At the HSE06 hybrid DFT level, a pair made of a tin substitutional on gallium and interstitial oxygen in indium gallium zinc oxide (space group P2/m) (Ga and Zn ordered in rows, charge 0, spin 1/2, about C1 symmetry, nucleus: Zn with 5 O at 1.94 to 2.14 Å, 2.14 Å from the atom with the most spin, mean of 2 alike) (remark: this charge is never the stable one; the isotropic part lacks core polarization) shows an isotropic hyperfine coupling constant of ⁶⁷Zn of -24.5 MHz and an axial component (A∥ − A_iso)/2 of the ⁶⁷Zn hyperfine tensor of 0.81 MHz.